formula & symmetry & functional & cell volume per atom [A^3/atom] \\
\hline
Cu5 Ni2 & No. 166 & DFT-PBE & 11.6 \\